[DFT-r2SCAN] Na₆Cs₃SbAs₂O₁₂ (I222), applied [010]–[001] shear of +1.5%: energy relative to the unstrained cell = 0.184 meV/atom, shear stress = 0.229 GPa
[DFT-r2SCAN] Ga₅CoY (P4/mmm): lattice constant a = 4.184 Å, lattice constant c = 6.758 Å, density = 6.969 g/cm³, mean distance to the nearest neighbour = 2.593 Å, shortest distance from Y to its first shell of neighbours = 2.958 Å, longest distance from Y to its first shell of neighbours = 2.970 Å; vs expt.: a = 4.218, c = 6.805 Å (HoCoGa5 type)
[r²SCAN+D3(BJ)] PtNbS₂TeSe (P1): volume = 22 Å³ per atom
[DFT-PBEsol] AlFeCu₂O₄ (P312) (remark: doubtful: the cell isn't fully relaxed): formation energy = -1.5 eV per atom
[PET-OMAD-S (machine-learned potential)] TiZrMo₂Si₄ (Pm): shear modulus (Hill average) = 98.41 GPa, Young's modulus (Hill average) = 248.8 GPa, Poisson's ratio (Hill average) = 0.264, longitudinal speed of sound in a polycrystal = 7.009 km/s, transverse speed of sound in a polycrystal = 3.968 km/s, elastic Debye temperature = 536.0 K
[PET-MAD-S 1.6 (machine-learned potential)] PbNa₂SiSe₄ (I4̄2m): lowest optical phonon at the zone centre (negative if imaginary) = 27.29 cm⁻¹
[Stillinger-Weber (force field)] CdHg2Zn2S5 (R3m): volume = 23 Å³ per atom
[DFT (LDA)] SnCo₇ (Fm3̄m): magnetic moment = 1.3 μB per atom